Relaxed structures from a DFT study of Mg in place of Zn paired with a vacancy of O at the 180° domain wall on (21-30) in wurtzite ZnO

They can include metastable forms and reference structures, such as a clean host or a free molecule. Learned potentials proposed many of the starting structures, and made any amorphous part.

The defect with the wall at one place (MgO107Zn107), relaxed in r2SCAN+rVV10:
215
Lattice="10.3901 0 0 0 8.5351 0 -0.0003 3.0373 28.6637" pbc="T T T"
O 2.862 0.239 0.39
O 8.057 0.239 0.391
Zn 4.892 0.253 0.403
Zn 10.087 0.253 0.404
Zn 2.294 2.049 0.763
Zn 7.49 2.049 0.764
O 0.265 2.066 0.761
O 5.461 2.065 0.757
O 2.861 5.732 1.465
Zn 4.889 5.738 1.481
O 8.057 5.732 1.466
Zn 10.083 5.737 1.484
O 0.287 7.564 1.804
Zn 2.262 7.555 1.79
O 5.482 7.564 1.801
Zn 7.458 7.556 1.791
O 2.884 2.681 2.51
Zn 4.857 2.683 2.506
O 8.08 2.681 2.511
Zn 10.053 2.682 2.512
O 0.287 4.51 2.871
Zn 2.261 4.51 2.859
O 5.483 4.509 2.866
Zn 7.458 4.511 2.86
O 2.884 8.168 3.558
Zn 4.855 8.173 3.567
O 8.079 8.168 3.56
Zn 10.05 8.173 3.571
O 0.286 1.465 3.928
Zn 2.259 1.459 3.922
O 5.483 1.465 3.921
Zn 7.456 1.46 3.925
O 2.886 5.117 4.624
Zn 4.859 5.12 4.63
O 8.082 5.117 4.625
Zn 10.054 5.119 4.637
Zn 2.264 6.949 4.969
Zn 7.461 6.95 4.973
O 0.289 6.952 4.978
O 5.486 6.951 4.971
O 2.889 2.067 5.682
Zn 4.863 2.069 5.686
O 8.085 2.067 5.685
Zn 10.059 2.065 5.698
O 0.292 3.898 6.042
Zn 2.265 3.897 6.033
O 5.489 3.899 6.033
Zn 7.463 3.899 6.036
O 2.892 7.558 6.731
Zn 4.866 7.559 6.736
O 8.088 7.557 6.735
Zn 10.062 7.56 6.745
O 0.292 0.854 7.117
Zn 2.266 0.851 7.095
O 5.492 0.851 7.095
Zn 7.467 0.851 7.101
O 2.894 4.503 7.793
Zn 4.868 4.508 7.795
O 8.091 4.508 7.795
Zn 10.065 4.501 7.809
O 0.3 6.335 8.149
Zn 2.274 6.335 8.139
O 5.493 6.339 8.144
Zn 7.466 6.339 8.146
O 2.902 1.455 8.855
Zn 4.879 1.456 8.862
O 8.09 1.46 8.862
Zn 10.064 1.454 8.894
O 0.3 3.29 9.225
Zn 2.272 3.285 9.202
O 5.495 3.291 9.203
Zn 7.469 3.293 9.206
O 2.908 6.94 9.898
Zn 4.885 6.948 9.91
O 8.091 6.945 9.906
Zn 10.064 6.93 9.912
Zn 2.267 8.764 10.249
O 0.294 8.76 10.296
O 5.509 8.778 10.276
Zn 7.491 8.778 10.286
O 2.902 3.893 10.965
Zn 4.881 3.902 10.966
O 8.091 3.9 10.968
Zn 10.064 3.873 11.002
O 0.288 5.718 11.341
Zn 2.261 5.719 11.296
O 5.508 5.731 11.326
Zn 7.491 5.734 11.334
O 2.858 9.357 12.034
Zn 4.826 9.379 12.023
O 8.17 9.368 12.041
Zn 10.162 9.2 12.165
O 0.278 2.594 12.381
Zn 7.483 2.648 12.35
Zn 2.25 2.665 12.35
O 5.503 2.662 12.359
O 2.852 6.388 13.054
Zn 4.817 6.367 13.056
O 8.167 6.383 13.068
Zn 10.158 6.597 13.052
Zn 1.971 8.147 13.341
O 5.484 8.173 13.425
Zn 7.435 8.171 13.416
O 2.886 3.324 14.095
Zn 4.864 3.313 14.102
O 8.072 3.312 14.112
Zn 10.048 3.358 14.093
O 5.493 5.14 14.448
O 0.266 5.204 14.413
Zn 7.474 5.152 14.438
Zn 2.242 5.143 14.451
O 2.77 8.764 15.083
Zn 4.76 8.788 15.147
O 8.099 8.797 15.172
Mg 10.037 8.839 15.231
O 0.255 2.11 15.481
Zn 2.285 2.087 15.464
O 5.415 2.061 15.498
Zn 7.441 2.076 15.472
O 2.858 5.742 16.201
Zn 4.89 5.763 16.192
O 8.036 5.763 16.208
Zn 10.065 5.775 16.187
Zn 2.286 7.551 16.546
Zn 7.441 7.57 16.545
O 0.254 7.585 16.557
O 5.412 7.593 16.556
O 2.329 2.677 17.338
O 7.503 2.683 17.343
Zn 0.3 2.714 17.353
Zn 5.474 2.692 17.359
Zn 2.895 4.489 17.712
O 4.923 4.512 17.708
Zn 8.075 4.493 17.706
O 10.11 4.521 17.698
Zn 0.304 8.177 18.435
O 2.329 8.17 18.409
Zn 5.476 8.183 18.433
O 7.503 8.177 18.414
Zn 2.919 9.996 18.745
Zn 8.115 9.998 18.738
O 10.094 10.008 18.742
O 4.893 10.009 18.764
Zn 0.326 5.128 19.451
O 2.3 5.12 19.457
Zn 5.527 5.125 19.457
O 7.5 5.124 19.459
Zn 2.925 6.949 19.808
O 4.898 6.95 19.821
Zn 8.117 6.956 19.803
O 10.092 6.954 19.818
Zn 0.329 10.612 20.515
O 2.302 10.607 20.514
Zn 5.532 10.614 20.526
O 7.504 10.608 20.512
Zn 2.93 3.899 20.868
O 4.903 3.907 20.87
Zn 8.127 3.902 20.868
O 10.099 3.907 20.865
Zn 0.333 7.56 21.583
O 2.306 7.556 21.575
Zn 5.53 7.561 21.583
O 7.502 7.556 21.575
Zn 2.929 9.388 21.924
O 4.904 9.391 21.929
Zn 8.124 9.388 21.924
O 10.099 9.392 21.925
Zn 0.334 4.509 22.63
O 2.307 4.508 22.629
Zn 5.529 4.511 22.633
O 7.503 4.508 22.629
Zn 2.932 6.338 22.986
O 4.905 6.34 22.989
Zn 8.127 6.338 22.985
O 10.101 6.339 22.988
Zn 0.334 9.994 23.693
O 2.308 9.991 23.69
Zn 5.529 9.994 23.696
O 7.504 9.991 23.691
Zn 2.934 3.287 24.036
O 4.907 3.291 24.041
Zn 8.13 3.288 24.036
O 10.102 3.292 24.04
O 2.31 6.941 24.748
O 7.505 6.941 24.749
Zn 0.337 6.947 24.751
Zn 5.532 6.947 24.751
Zn 2.936 8.77 25.098
O 4.908 8.775 25.105
Zn 8.131 8.77 25.098
O 10.104 8.775 25.104
Zn 0.333 3.896 25.809
O 2.307 3.897 25.798
Zn 5.529 3.896 25.809
O 7.503 3.897 25.798
Zn 2.933 5.723 26.165
O 4.906 5.725 26.16
Zn 8.128 5.723 26.165
O 10.101 5.725 26.16
Zn 0.331 9.386 26.877
O 2.307 9.377 26.863
Zn 5.527 9.386 26.878
O 7.503 9.377 26.864
Zn 2.9 11.203 27.186
O 4.927 11.209 27.201
Zn 8.095 11.204 27.187
O 10.123 11.21 27.202
O 2.327 6.339 27.912
O 7.524 6.34 27.912
Zn 0.298 6.356 27.91
Zn 5.494 6.357 27.909
Zn 2.896 8.152 28.264
O 4.925 8.167 28.275
Zn 8.092 8.153 28.265
O 10.122 8.167 28.276

The defect with the wall at one place (MgO107Zn107), relaxed in r2SCAN+rVV10:
215
Lattice="10.3901 0 0 0 8.5351 0 -0.0003 3.0373 28.6637" pbc="T T T"
O 2.86 0.238 0.391
O 8.056 0.238 0.392
Zn 4.89 0.252 0.404
Zn 10.085 0.252 0.406
Zn 2.293 2.048 0.762
Zn 7.489 2.049 0.763
O 0.263 2.066 0.759
O 5.459 2.065 0.755
O 2.86 5.73 1.466
Zn 4.887 5.736 1.481
O 8.055 5.731 1.467
Zn 10.082 5.736 1.485
O 0.285 7.563 1.804
Zn 2.261 7.554 1.791
O 5.481 7.562 1.801
Zn 7.456 7.555 1.792
O 2.882 2.679 2.509
Zn 4.856 2.681 2.505
O 8.078 2.679 2.51
Zn 10.051 2.681 2.511
O 0.286 4.508 2.872
Zn 2.26 4.508 2.86
O 5.482 4.507 2.867
Zn 7.456 4.509 2.861
O 2.882 8.166 3.559
Zn 4.854 8.171 3.568
O 8.077 8.167 3.561
Zn 10.049 8.171 3.572
O 0.285 1.464 3.927
Zn 2.258 1.458 3.921
O 5.482 1.464 3.919
Zn 7.455 1.459 3.924
O 2.885 5.115 4.625
Zn 4.858 5.118 4.631
O 8.081 5.115 4.626
Zn 10.053 5.117 4.638
O 0.289 6.95 4.978
Zn 2.263 6.947 4.97
O 5.485 6.949 4.971
Zn 7.46 6.948 4.974
O 2.888 2.066 5.681
Zn 4.863 2.067 5.684
O 8.085 2.066 5.683
Zn 10.058 2.064 5.697
O 0.292 3.896 6.043
Zn 2.264 3.896 6.034
O 5.488 3.897 6.034
Zn 7.462 3.897 6.038
O 2.892 7.555 6.732
Zn 4.866 7.557 6.737
O 8.088 7.555 6.736
Zn 10.062 7.557 6.746
Zn 2.266 0.849 7.093
O 5.493 0.85 7.092
Zn 7.467 0.849 7.1
O 0.292 0.852 7.115
O 2.895 4.501 7.794
Zn 4.868 4.506 7.797
O 8.092 4.506 7.797
Zn 10.065 4.498 7.811
Zn 2.275 6.333 8.14
O 5.493 6.337 8.144
Zn 7.467 6.336 8.148
O 0.301 6.332 8.15
O 2.904 1.454 8.853
Zn 4.88 1.455 8.859
O 8.091 1.459 8.86
Zn 10.064 1.453 8.893
O 0.301 3.287 9.227
Zn 2.274 3.283 9.205
O 5.496 3.29 9.205
Zn 7.47 3.291 9.21
O 2.909 6.938 9.899
Zn 4.886 6.946 9.911
O 8.092 6.943 9.907
Zn 10.065 6.927 9.914
Zn 2.268 8.762 10.245
O 0.295 8.758 10.293
O 5.511 8.776 10.271
Zn 7.493 8.777 10.283
O 2.903 3.892 10.968
Zn 4.883 3.902 10.968
O 8.092 3.898 10.972
Zn 10.066 3.87 11.004
O 0.29 5.716 11.342
Zn 2.264 5.718 11.299
O 5.51 5.731 11.328
Zn 7.492 5.733 11.336
O 2.86 9.358 12.027
Zn 4.826 9.379 12.015
O 8.173 9.369 12.035
Zn 10.164 9.197 12.163
O 0.28 2.591 12.385
Zn 7.487 2.647 12.359
Zn 2.254 2.664 12.358
O 5.505 2.66 12.361
O 2.855 6.39 13.057
Zn 4.823 6.365 13.062
O 8.166 6.383 13.072
Zn 10.159 6.589 13.057
Zn 1.973 8.151 13.336
O 5.486 8.176 13.418
Zn 7.437 8.177 13.412
O 2.885 3.32 14.103
Zn 4.862 3.315 14.098
O 8.071 3.308 14.12
Zn 10.045 3.362 14.089
Zn 2.24 5.141 14.445
Zn 7.472 5.149 14.435
O 0.266 5.205 14.419
O 5.492 5.14 14.454
O 2.77 8.775 15.075
Zn 4.758 8.788 15.134
O 8.102 8.803 15.163
Mg 10.042 8.834 15.208
O 0.268 2.111 15.499
Zn 2.245 2.097 15.5
O 5.444 2.063 15.508
Zn 7.416 2.082 15.514
O 2.879 5.734 16.213
Zn 4.856 5.746 16.219
O 8.062 5.754 16.22
Zn 10.038 5.76 16.216
O 0.255 7.584 16.537
Zn 2.284 7.556 16.525
O 5.411 7.589 16.538
Zn 7.438 7.575 16.522
O 2.846 2.692 17.254
Zn 4.878 2.717 17.256
O 8.04 2.701 17.259
Zn 10.07 2.736 17.253
O 0.255 4.542 17.612
Zn 2.287 4.509 17.608
O 5.447 4.527 17.621
Zn 7.477 4.517 17.608
Zn 0.298 8.182 18.411
O 2.327 8.167 18.392
Zn 5.471 8.189 18.41
O 7.5 8.172 18.396
Zn 2.885 9.979 18.773
O 4.913 10.002 18.772
Zn 8.081 9.978 18.769
O 10.113 9.998 18.756
Zn 0.295 5.137 19.487
O 2.321 5.124 19.473
Zn 5.491 5.133 19.491
O 7.517 5.128 19.474
Zn 2.922 6.948 19.797
O 4.897 6.96 19.811
Zn 8.113 6.955 19.791
O 10.09 6.964 19.808
Zn 0.325 10.612 20.51
O 2.299 10.608 20.52
Zn 5.526 10.613 20.518
O 7.499 10.609 20.52
Zn 2.925 3.902 20.865
O 4.899 3.904 20.877
Zn 8.121 3.905 20.864
O 10.095 3.905 20.871
Zn 0.333 7.567 21.576
O 2.305 7.56 21.567
Zn 5.53 7.567 21.576
O 7.502 7.561 21.568
Zn 2.93 9.387 21.931
O 4.903 9.394 21.932
Zn 8.126 9.388 21.931
O 10.099 9.396 21.929
Zn 0.335 4.511 22.637
O 2.306 4.508 22.632
Zn 5.53 4.512 22.64
O 7.502 4.508 22.632
Zn 2.93 6.34 22.978
O 4.904 6.343 22.981
Zn 8.125 6.34 22.978
O 10.1 6.343 22.98
Zn 0.333 9.996 23.696
O 2.307 9.993 23.694
Zn 5.528 9.996 23.698
O 7.502 9.993 23.694
Zn 2.933 3.289 24.038
O 4.905 3.293 24.044
Zn 8.129 3.289 24.038
O 10.101 3.293 24.042
Zn 0.335 6.947 24.746
O 2.308 6.941 24.744
Zn 5.531 6.948 24.746
O 7.504 6.941 24.744
Zn 2.935 8.769 25.1
O 4.906 8.774 25.106
Zn 8.13 8.769 25.1
O 10.102 8.775 25.105
Zn 0.332 3.897 25.812
O 2.306 3.897 25.8
Zn 5.527 3.897 25.812
O 7.501 3.897 25.801
Zn 2.931 5.724 26.162
O 4.904 5.727 26.156
Zn 8.126 5.724 26.162
O 10.1 5.727 26.157
Zn 0.329 9.385 26.878
O 2.305 9.376 26.864
Zn 5.525 9.385 26.878
O 7.501 9.377 26.865
Zn 2.898 11.203 27.187
O 4.925 11.209 27.201
Zn 8.094 11.203 27.188
O 10.121 11.209 27.203
O 2.325 6.339 27.91
O 7.522 6.34 27.911
Zn 0.296 6.356 27.908
Zn 5.492 6.356 27.906
Zn 2.894 8.152 28.265
O 4.923 8.166 28.275
Zn 8.09 8.152 28.267
O 10.12 8.166 28.277
